Calculated properties

SrCa3Cu4N4 in P-42m | r²SCAN | magnetic moment per atom 0.00 μB per atom
LiZn4P11 in F-43m | r²SCAN | magnetic moment per atom 0.00 μB per atom
ZnZr4Sn3Te4 in P-42m | r²SCAN | magnetic moment per atom 0.00 μB per atom
Zn4ReN5 in Cc | HSE | magnetic moment per atom 0.00 μB per atom